crystal	symmetry	method	calculated smallest direct band-gap energy E$_{g}$,dir [eV]	measured
cubic KCaF$_{3}$	Pm-3m	r²SCAN	7.28	KCaF3 (Pnma): band gap 10.86 eV
Ba3CuPdO5	Imma	r²SCAN	0.61	-
TlAgS	P21/m	HSE	1.62	-
monoclinic VI$_{2}$	P2/m	HSE	3.22	-